Sr6Ru5O18 (P3); r2SCAN; density: 5.86 g/cm³; energy above competing phases: 16 meV/atom; cohesive energy: 5.28 eV/atom
AlAsSe3 (C2/m, monoclinic); r2SCAN+D4; volume: 28.7 Å³/atom
YPd2In (I4/mmm, tetragonal), (114)-oriented surface, slab: large; RPBE; adsorption energy of OH by RPBE: -1.20 eV
Sc4Ti15RuN20 (P4/m, tetragonal); a learned potential, on a structure that the potential relaxed and DFT didn't; volume by a learned potential, on a structure that it relaxed and DFT didn't: 9.72 Å³ per atom; formation energy by a learned potential, on a structure that it relaxed and DFT didn't: -1.723 eV per atom; energy above rivals by a learned potential, on a structure that it relaxed and DFT didn't: 52 meV per atom